DFT results

| Compound | Case | Functional | Remark | Net s spin on the atom (in its PAW sphere) [electrons] | Net p spin on the atom (in its PAW sphere) [electrons] |
|---|---|---|---|---|---|
| amorphous InGaZnO4 of low density (5.53 g/cm³) | O atom (neighbours Ga at 1.82 Å (which has 4 O), Ga at 1.82 Å (3 O), In at 2.16 Å (6 O); 3.1 Å from the defect) at an O vacancy with one H 2.3 Å away (charge 0; as H on metal; the missing O was bonded to 1 Ga and 2 Zn; the metals nearest to the vacant site are Ga at 1.6 Å, Zn at 2.0 Å, Zn at 2.7 Å, Ga at 3.0 Å and Ga at 3.7 Å) | r2SCAN | a learned potential made the glass; the structure isn't a minimum in HSE06; it may ionize in a larger cell; this form is never the stable one in HSE06 | 0.006 | 0.035 |